Calculated properties

TaK$_{3}$Sb$_{2}$O$_{9}$ (space group P$\bar{3}$m1), neutral Sb-site vacancy, simulation box of 30 atoms / LDA / average outward movement of the atoms coordinating the defect site: 0.069 Å / greatest distance moved by any host atom: 0.139 Å
ordered GaAs$_{0.5}$Sb$_{0.5}$ (space group Pmm2), neutral Ga on the As site (site 2 of 3), simulation box of 24 atoms / PBEsol / average outward movement of the atoms coordinating the defect site: -0.022 Å / greatest distance moved by any host atom: 0.054 Å
Ni$_{2}$Pt (space group Immm), neutral Ni-site vacancy, simulation box of 27 atoms / PBEsol / average outward movement of the atoms coordinating the defect site: -0.018 Å / greatest distance moved by any host atom: 0.071 Å
GeSi13 (space group Cm), neutral Ge-on-Si antisite (site 4 of 13), 42-atom cell / PBEsol / average outward movement of the atoms coordinating the defect site: 0.035 Å / greatest distance moved by any host atom: 0.036 Å
Si$_{3}$C (space group P3m1), neutral Si-site vacancy (site 8 of 9), simulation box of 36 atoms / r²SCAN / average outward movement of the atoms coordinating the defect site: -0.043 Å / greatest distance moved by any host atom: 2.133 Å
Ga3PAs2 (space group P3m1), neutral Ga vacancy (site 6 of 6), 36-atom cell / PBE / average outward movement of the atoms coordinating the defect site: -0.260 Å / greatest distance moved by any host atom: 0.298 Å
Zn$_{2}$CdTe$_{3}$ (space group Cm), neutral Zn on the Cd site (site 1 of 2), simulation box of 36 atoms / PBE / average outward movement of the atoms coordinating the defect site: -0.141 Å / greatest distance moved by any host atom: 0.161 Å
AlGa$_{2}$N$_{3}$ (space group Cmc2$_{1}$), neutral N-site vacancy (site 3 of 3), simulation box of 24 atoms / PBEsol / average outward movement of the atoms coordinating the defect site: -0.054 Å / greatest distance moved by any host atom: 0.098 Å
TaPtS2Se2 (space group P-3m1), neutral Ta vacancy, 24-atom cell / PBE+D3(BJ) / average outward movement of the atoms coordinating the defect site: -0.088 Å / greatest distance moved by any host atom: 0.110 Å
B20 OsSi, neutral Os-site vacancy, simulation box of 32 atoms / PBE / average outward movement of the atoms coordinating the defect site: -0.188 Å / greatest distance moved by any host atom: 0.212 Å
Ag6InSn (space group P4/mmm), neutral Sn vacancy, 32-atom cell / PBEsol / average outward movement of the atoms coordinating the defect site: -0.052 Å / greatest distance moved by any host atom: 0.107 Å
ordered Cu$_{3}$Ta$_{0.5}$Nb$_{0.5}$Te$_{4}$ (space group P$\bar{4}$2m), neutral Ta on the Cu site (site 2 of 3), simulation box of 32 atoms / PBEsol / average outward movement of the atoms coordinating the defect site: 0.102 Å / greatest distance moved by any host atom: 0.106 Å